orthorhombic CrAl2 in Pnma was studied in r2SCAN meta-GGA, where its magnetic moment equals 0.00 μ_B/atom.

orthorhombic BaYbMnSe3 in Cmcm was studied in r2SCAN+rVV10, where its magnetic moment equals 0.00 μ_B/atom.

Within r2SCAN+rVV10, orthorhombic EuAtBr in Pnma is found to have a magnetic moment of 2.33 μ_B/atom.

tetragonal Sr2NiPt4Sb3 in P-4m2 was studied in r2SCAN meta-GGA, where its magnetic moment equals 0.10 μ_B/atom.

Within r2SCAN+U, K4PbNp3O12 in Im-3m is found to have a magnetic moment of 0.00 μ_B/atom.

Within r2SCAN meta-GGA, orthorhombic Fe2Pd3Pt in Cmmm is found to have a magnetic moment of 1.32 μ_B/atom.

Within r2SCAN+rVV10, FrAmI3 in Cmcm is found to have a magnetic moment of 1.40 μ_B/atom.

Within r2SCAN+rVV10, triclinic C8H12Cl4FeN6 in P-1 is found to have a magnetic moment of 0.00 μ_B/atom.

Within r2SCAN+U, monoclinic CsPu2Cl6 in C2/m is found to have a magnetic moment of 1.22 μ_B/atom.

orthorhombic YCoAl2 in Cmmm was studied in r2SCAN meta-GGA, where its magnetic moment equals 0.00 μ_B/atom.

Within r2SCAN meta-GGA, MgMnPd2 in P4/mmm is found to have a magnetic moment of 1.17 μ_B/atom.

orthorhombic Na2Pa2Te5 in Cmce was studied in r2SCAN+rVV10, where its magnetic moment equals 0.22 μ_B/atom.

Within r2SCAN meta-GGA, orthorhombic Ti5TaCo6 in Immm is found to have a magnetic moment of 0.53 μ_B/atom.

tetragonal Cs2MnICl6 in I4/mmm was studied in r2SCAN+U+rVV10, where its magnetic moment equals 0.00 μ_B/atom.

Within r2SCAN meta-GGA, CeCoH5 in Cmcm is found to have a magnetic moment of 0.00 μ_B/atom.

hexagonal EuNi2Cu3 in P6/mmm was studied in r2SCAN meta-GGA, where its magnetic moment equals 1.11 μ_B/atom.

tetragonal MoFeRh6 in P4/mmm was studied in r2SCAN meta-GGA, where its magnetic moment equals 0.00 μ_B/atom.

Within r2SCAN meta-GGA, orthorhombic ScZrZn3 in Cmcm is found to have a magnetic moment of 0.00 μ_B/atom.

Within r2SCAN+U, trigonal SrMnSeO6 in P312 is found to have a magnetic moment of 0.00 μ_B/atom.

KFePdO4 in P2/m was studied in r2SCAN+U, where its magnetic moment equals 0.00 μ_B/atom.

Within r2SCAN meta-GGA, orthorhombic Y3SiN in Cmcm is found to have a magnetic moment of 0.00 μ_B/atom.

Within r2SCAN meta-GGA, tetragonal TiZn12 in I4/mmm is found to have a magnetic moment of 0.00 μ_B/atom.

BaHgNiF6 in P-31c was studied in r2SCAN+U, where its magnetic moment equals 0.22 μ_B/atom.

tetragonal LiTlMnI4 in I-4 was studied in r2SCAN+U+rVV10, where its magnetic moment equals 0.00 μ_B/atom.

Within r2SCAN+U, monoclinic NiIr2F8 in C2/m is found to have a magnetic moment of 0.00 μ_B/atom.

tetragonal Pt2RhIn in I-4m2 was studied in r2SCAN meta-GGA, where its magnetic moment equals 0.24 μ_B/atom.

Within r2SCAN meta-GGA, tetragonal MoMnPd4 in P4/mmm is found to have a magnetic moment of 0.00 μ_B/atom.

Within r2SCAN+rVV10, monoclinic RbVS2 in C2/c is found to have a magnetic moment of 0.00 μ_B/atom.

Within r2SCAN+rVV10, rhombohedral K4PaPu3Te8 in R-3m is found to have a magnetic moment of 1.06 μ_B/atom.

Within r2SCAN meta-GGA, V12FeAl3 in Pmmm is found to have a magnetic moment of 0.14 μ_B/atom.

Within r2SCAN meta-GGA, monoclinic Ba5Zn2 in C2/c is found to have a magnetic moment of 0.00 μ_B/atom.

orthorhombic MoCrAs2 in Pmc21 was studied in r2SCAN meta-GGA, where its magnetic moment equals 0.51 μ_B/atom.